When sodium metaborate in Cmc21 is calculated with hybrid DFT (HSE06), the distance from Na to its farthest first-shell neighbor is 2.393 angstrom.
When In2NaI3 in Immm (-3% biaxial strain in the (010) plane) is calculated with DFT (r2SCAN), the distance from Na to its farthest first-shell neighbor is 3.456 angstrom and the strain perpendicular to the (010) plane is 0.874 %.
When PbNa2I4 in Cmmm (-1.2% biaxial strain in the (001) plane) is calculated with DFT (r2SCAN), the distance from Na to its farthest first-shell neighbor is 3.234 angstrom and the strain perpendicular to the (001) plane is 0.719 %.
When NaICl2 in C2/c (-1% biaxial strain in the (001) plane) is calculated with hybrid DFT (HSE06), the distance from Na to its farthest first-shell neighbor is 2.979 angstrom and the strain perpendicular to the (001) plane is 0.750 %.